First-principles data

| Formula | System | Method | Remark | Result |
|---|---|---|---|---|
| unpassivated Si(111) surface in the 2×2 adatom–rest-atom structure | B atom (in BCl2; bonded to 2 Cl, and to Si of the surface) of reacted BCl3 (split into BCl2 (on Si) and Cl (on Si)), coverage 0.65 per nm² | r2SCAN ΔSCF on r2SCAN+rVV10 geometries | not checked against measurements; the real surface's full reconstruction is left out; other products may be lower; less sure, as electrons probably drifted into a level that the hole pulls down | shift in B 1s core ionisation energy relative to boron attached to 3 Cl in BCl3 gas -4.25 eV; B 1s core-level shift minus its initial-state part, relative to B bonded to 3 Cl in gas-phase BCl3 -2.94 eV |
| hydroxylated anatase TiO2(001) at a terminal OH coverage of 4.7 nm⁻² | C atom (bonded to 3 H and C) of intact adsorbed Si(nPr)Cl3, coverage 0.78 per nm² | r2SCAN ΔSCF on r2SCAN+rVV10 geometries | its lab check passed, but had no case like this; the real surface's full reconstruction is left out | C 1s core-level binding energy (CLBE, from the surface's pre-adsorption vacuum level, aligned to one measured peak) 289.78 eV |